First-principles data

r²SCAN+rVV10 with HSE06 band edges run on hexagonal ThNi2(10-11) contact on cubic GaN(110) (remark: this method failed a lab check: a barrier's change between two metals on one substrate) finished: n-type SBH = 1.03 eV, p-type SBH = 1.97 eV
r²SCAN+rVV10 with HSE06 band edges run on tetragonal In(110) contact on monoclinic Y2Si2O7(110) (remark: this method failed a lab check: a barrier's change between two metals on one substrate) finished: n-type SBH = 2.48 eV, p-type SBH = 4.14 eV